Calculated properties

The etch step (*O)2Si(OH)2 + HCl(g) → (*O)2SiCl(OH) + H2O(g) (HCl replacing OH) on α-quartz SiO2(0001) with 9.7 geminal silanols per nm² (1.44 nm² cell) was studied in r²SCAN+rVV10 (remark: not checked against measurements), where its ΔE_ads before reaction (negative if bound) equals -0.31 eV, its reaction energy from the separated reactants to the separated products equals 0.48 eV, its reaction energy from the separated reactants to the adsorbed products, before desorption equals -0.06 eV and its product desorption energy equals 0.54 eV.
Within RPBE//r²SCAN+rVV10, the etch step (*Si)2(*SiH)SiH + HCl(g) → (*Si)(*SiH)SiHCl + *SiH (HCl breaking the Si-Si back bond) on (2×1) Si(100) with H on every dimer atom, one each (lateral cell area of 1.18 nm²) (remark: not checked against measurements) is found to have a ΔE_ads before reaction (negative if bound) of 0.15 eV and a reaction energy referenced to the separated reactants of 0.23 eV.
The reaction GeH3C4H9(g) → GeH2C4H9* + H* (dissociative adsorption) at two bonded surface atoms (bare Ge and bare Ge) on otherwise H-saturated Ge(110) (1.36 nm² slab cell) was studied in RPBE//r²SCAN+rVV10 (remark: not checked against measurements), where its adsorption energy of the reactant before it reacts (negative values mean binding) equals 0.25 eV and its energy of reaction, from isolated reactants to product equals -0.71 eV.
Within RPBE//r²SCAN+rVV10, the etch step (*Si)2SiF2 + HF(g) → (*Si)SiF3 + *SiH (HF breaking the Si-Si back bond; once the site has reacted with 1 F2) on Si₀.₅Ge₀.₅(100)-(2×1):F (one F per dimer atom) (Si site with initial bond lengths Si–F 1.59 and 1.59 Å, Si–Si 2.33 and 2.34 Å, cleavage of the 2.34 Å bond, 1.22 nm² surface cell) (remark: not checked against measurements; one random arrangement of the alloy) is found to have a ΔE_ads prior to reaction (< 0 when bound) of -0.02 eV and a ΔE_rxn from isolated reactants to product of -0.77 eV.
Within r²SCAN+rVV10, the reaction O-H* + SiH2(NHtBu)2 → O-SiH2(NHtBu)* + tBuNH2 (first ligand exchange) on hydroxylated α-Al2O3(0001), with 15.3 bridging OH per nm² (1.37 nm² cell) (remark: not checked against measurements) is found to have an adsorption energy of the reactant before it reacts (negative values mean binding) of -1.09 eV, a reaction energy from separated reactants to separated products of -0.72 eV, a reaction energy at the most stable site found, from separated reactants to separated products of -1.05 eV, a reaction energy from separated reactants to adsorbed products, before desorption of -1.33 eV and a desorption energy of the gaseous product of 0.61 eV.
Within ωB97M-V//r²SCAN+rVV10, the etch step (*N)2(*NH)SiF + H2O(g) → (*N)2SiF(OH)···*NH2 (H2O adding across the Si-N back bond (to *NH)) on β-Si3N4(0001) with 6.0 NH2 and 6.0 NH per nm² (1.50 nm² cell) (remark: not checked against measurements) is found to have a ΔE_ads before reaction (negative if bound) of -0.42 eV and a reaction energy referenced to the separated reactants of 0.64 eV.
The reaction O-H* + AlMe2(OiPr) → O-AlMe(OiPr)* + CH4 (first ligand exchange) on hydroxylated monoclinic HfO2(-111), with 2.3 terminal OH and 2.3 bridging OH per nm² (periodic cell with a 1.31 nm² cross section) was studied in RPBE//r²SCAN+rVV10 (remark: not checked against measurements), where its ΔE_ads of the pre-reaction complex (negative when bound) equals -0.91 eV, its reaction energy from separated reactants to separated products equals -2.65 eV, its reaction energy from separated reactants to separated products at the most favorable site found equals -2.88 eV, its reaction energy from isolated reactants to adsorbed products (before desorption) equals -2.40 eV and its desorption energy of the gas-phase product equals -0.24 eV.
Within rev-vdW-DF2//r²SCAN+rVV10, the reaction O-Mg(C5H5)* + H2O → O-Mg(OH)* + CpH (co-reactant's ligand exchange; following O-H* + MgCp2 → O-Mg(C5H5)* + CpH; the grafted Mg is bonded to one O and one OH of the surface) on amorphous InGaZnO4 with 6.9 OH per nm² (1.16 nm² cell) (remark: not checked against measurements; one patch of a glass that a learned potential made) is found to have an adsorption energy of the reactant before it reacts (negative values mean binding) of -0.88 eV, a reaction energy from separated reactants to separated products of 0.15 eV, a reaction energy at the most stable site found, from separated reactants to separated products of -0.33 eV, a reaction energy from separated reactants to adsorbed products, before desorption of -0.55 eV and a desorption energy of the gaseous product of 0.71 eV.